compound  space group  method  result
InHf2Te4  P2/m  r2SCAN+rVV10  minimum Hf–Te interatomic distance 2.88 Å; minimum In–Te interatomic distance 3.24 Å
K2Mg5Sn3  I4/mmm  r²SCAN  minimum Mg–Sn interatomic distance 2.87 Å; nearest-neighbour Mg–Mg distance 3.11 Å; minimum K–Mg interatomic distance 3.73 Å